First-principles data

[DFT-r2SCAN] NbCsB2O6 [Cm]: mass per unit volume = 3.83 g/cm3, decomposition energy (negative if stable) = -11 meV atom⁻¹, cohesive energy of the solid = 6.37 eV/atom
[PBE, from the Fermi surface] CrBa3N3 [P63/m]: average plasma frequency = 1.20 eV
[DFT-r2SCAN] Ti3AlC [Pm-3m]: planar-surface α_s = 50 %, localized surface plasmon resonance quality factor −ε_1/ε_2 at 633 nm = 0.00, R(633 nm) = 49 %, visible light transmittance of a film 10 nm thick = 15 %
[DFT-r2SCAN] MAX-phase GaTa2C: mass per unit volume = 13.00 g/cm3, decomposition energy (negative if stable) = -16 meV atom⁻¹, cohesive energy of the solid = 7.17 eV/atom, density of states at the Fermi level = 0.38 per eV per atom [experiment: density = 13.05 g/cm³ (theoretical density from lattice parameters)]
[DFT-PBE] Ir2SrSi2 [I4/mmm], wavelength: 800, thickness: 10: C* value in CIELAB colour space = 6, planar-surface α_s = 50 %, visible light transmittance of a film 10 nm thick = 34 %, hyperbolic window width ΔE = 0.00 eV, difference in reflectivity between polarization directions at a wavelength of 800 nm = 9 points
[DFT-HSE06] AlNaSiO4 [I-4]: calculated minimum direct band gap = 6.71 eV, mass per unit volume = 2.51 g/cm3, decomposition energy (negative if stable) = 7 meV atom⁻¹ [experiment: AlNaSiO4 (carnegieite, triclinic): density = 2.57 g/cm³]
[r2SCAN+rVV10] NbCs2OBr5 [I4mm]: mass per unit volume = 4.32 g/cm3, decomposition energy (negative if stable) = 2 meV atom⁻¹, cohesive energy of the solid = 3.88 eV/atom
[G0W0 with spin-orbit coupling] As2Te3 [P21/c]: calculated band gap E_g = 1.48 eV [experiment: band gap = 1.0 eV]
[DFT-r2SCAN] VNbRaN4 [I4mm]: atomic volume = 16.1 Å3/atom
[r2SCAN+U] spinel Co2CdO4: atomic volume = 10.4 Å3/atom
[DFT-r2SCAN] Y2CoRhB4 [P21/m]: calculated band gap E_g = 0.00 eV
[r2SCAN+D4] BiSbBr2 [C2/m]: highest ²⁰⁹Bi NQR frequency = 234.9 MHz
[r2SCAN+rVV10] ordered PdTe1.5Se1.5 [R-3m]: net magnetization = 0.00 μB per atom
[DFT-r2SCAN] PdH [P63mc]: net magnetization = 0.00 μB per atom
[DFT-HSE06] RbSbSe2 [C2/c]: calculated band gap E_g = 2.03 eV
[DFT-r2SCAN] DyB3O6 [C2] (remark: without LO-TO splitting): maximum zone-center phonon frequency (no LO-TO splitting) = 1493 1/cm
[DFT-r2SCAN] SrMnAsF [P4/nmm]: net magnetization = 0.00 μB per atom
[DFT-r2SCAN] TaO2I [Cmcm]: electric field gradient V_zz at the I site = -38.54 10²¹ V/m², iodine quadrupole asymmetry parameter = 0.13, frequency of the upper ¹²⁷I NQR line = 191.7 MHz
[a model fitted to full electron-phonon transport (PBEsol, on bands fitted to HSE06's)] ScCsO2 [P63/mmc], carriers: electrons: maximum n-type power factor (direction-averaged, from a model fitted to full matrix elements) = 8.4 μW/(cm K²)
[DFT-HSE06] TeCl [C2/m]: calculated band gap E_g = 1.54 eV
[DFT-HSE06] N2O4Br2 [P-1]: calculated band gap E_g = 3.09 eV
[DFT-HSE06] Fr3BP2 [P21/c]: calculated band gap E_g = 1.94 eV
[r2SCAN+rVV10] NbAgNa2Se4 [C2]: net magnetization = 0.00 μB per atom
[DFT-r2SCAN] Y2SiS [I41/amd]: r2SCAN-calculated λ × mean-squared phonon energy = 104 meV², ω_ln = 25.2 meV